Calculated properties

- hydrogenated amorphous silicon carbide (SiC:H) with 42% H (modelled as Si40C44H60), one H2 molecule, at one cell's bottleneck, in a ring of 11 Si and 11 C atoms, centred 1.59 Å from the nearest atom of the undisturbed glass, closest contact H to H 1.66 Å: r²SCAN+rVV10 (remark: the glass is a bond-switching model) hop distance over the barrier 3.0 Å, largest net atomic displacement in the glass network on barrier crossing 0.4 Å, single-hop migration barrier from the shallower site (coarser settings) 0.09 eV, single-hop migration barrier from the deeper site (coarser settings) 0.59 eV
- carbon-bridged OSG (SiCOH) with bridging CH2:O = 1:3 (model Si32C16O48H32), one triplet O2 molecule, diffusion bottleneck in a single cell, its center 1.78 Å from the closest atom of the guest-free glass, closest contact d(O–H) = 2.22 Å: r²SCAN+rVV10 (remark: the glass is a bond-switching model; the search can miss sites where the gas takes an electron or reacts) hop distance over the barrier 7.5 Å, largest net atomic displacement in the glass network on barrier crossing 0.5 Å, single-hop migration barrier from the shallower site (coarser settings) 0.23 eV, single-hop migration barrier from the deeper site (coarser settings) 0.26 eV
- hydrogenated amorphous silicon, with 10% H (modelled as H12Si108), one HCl molecule, at one cell's bottleneck, in a ring of 11 Si atoms, centred 1.25 Å from the nearest atom of the undisturbed glass, closest contact H to H 1.99 Å: r²SCAN+rVV10 (remark: a learned potential made the glass; for the intact gas, which may also react with the glass) hop distance over the barrier 6.2 Å, largest net atomic displacement in the glass network on barrier crossing 0.9 Å, single-hop migration barrier from the shallower site (coarser settings) 1.10 eV, single-hop migration barrier from the deeper site (coarser settings) 2.49 eV
- amorphous SiO2 of ordinary density, built by bond switching, one Ar atom, at one cell's bottleneck, in a ring of 12 Si and 12 O atoms, centred 2.53 Å from the nearest atom of the undisturbed glass, closest contact Ar to O 2.74 Å: r²SCAN+rVV10 (remark: the glass is a bond-switching model) hop distance over the barrier 7.0 Å, largest net atomic displacement in the glass network on barrier crossing 0.1 Å, single-hop migration barrier from the shallower site (coarser settings) 0.46 eV, single-hop migration barrier from the deeper site (coarser settings) 0.52 eV
- a-ZrO2, one N2 molecule, bottleneck geometry for a single cell: centre to nearest atom of the empty glass 1.2 Å, ring composition 5 Zr and 5 O, shortest guest–glass separation N···O 2.25 Å: r²SCAN+rVV10 (remark: a learned potential made the glass; bonds of the glass change; for the intact gas, which may also react with the glass; a lower path may be missing) hop distance over the barrier 3.4 Å, largest net atomic displacement in the glass network on barrier crossing 1.5 Å, single-hop migration barrier from the shallower site (coarser settings) 1.05 eV, single-hop migration barrier from the deeper site (coarser settings) 2.33 eV
- porous organosilicate glass (SiCOH) with a CH3:Si ratio of 2:3 (Si27C18O45H54 model), one HCl molecule, diffusion bottleneck in a single cell, its center 3.18 Å from the closest atom of the guest-free glass, closest contact d(H···H) = 2.12 Å: r²SCAN+rVV10 (remark: the glass is a bond-switching model; the top is approximate, as no saddle converged) hop distance over the barrier 3.2 Å, largest net atomic displacement in the glass network on barrier crossing 0.4 Å, single-hop migration barrier from the shallower site (coarser settings) 0.01 eV, single-hop migration barrier from the deeper site (coarser settings) 0.02 eV
- a-SiOCN (11 at.% H, Si40O40N18C10H14 supercell), one NH3 molecule, at one cell's bottleneck, in a ring of 8 Si, 1 C, 2 N and 5 O atoms, centred 2.03 Å from the nearest atom of the undisturbed glass, closest contact H to H 2.07 Å: r²SCAN+rVV10 (remark: the glass is a bond-switching model) hop distance over the barrier 4.6 Å, largest net atomic displacement in the glass network on barrier crossing 0.2 Å, single-hop migration barrier from the shallower site (coarser settings) 0.66 eV, single-hop migration barrier from the deeper site (coarser settings) 0.91 eV
- a-Si4O5N2, one H2O molecule, bottleneck of one cell, ring = 8 Si + 4 N + 4 O, d(bottleneck center–nearest atom) = 1.59 Å in the unperturbed host, guest–host d_min = 1.38 Å for H···O: r²SCAN+rVV10 (remark: a learned potential made the glass; for the intact gas, which may also react with the glass) hop distance over the barrier 4.1 Å, largest net atomic displacement in the glass network on barrier crossing 0.2 Å, single-hop migration barrier from the shallower site (coarser settings) 1.15 eV, single-hop migration barrier from the deeper site (coarser settings) 1.42 eV